Compound	Case	Functional	Born effective charge Z* of Sc (average) [e]	Born effective charge Z* of Hf (average) [e]	Born effective charge Z* of Zr (average) [e]	Born effective charge Z* of P (average) [e]	Born effective charge Z* of O (average) [e]
monoclinic P21/c Hf0.5Zr0.5O2 co-doped with Sc (6.25%) and P (6.25%) on the cation sublattice	zero pressure, one Hf14Zr14Sc2P2O64 SQS	r2SCAN+rVV10	3.98	5.18	5.22	4.04	-2.52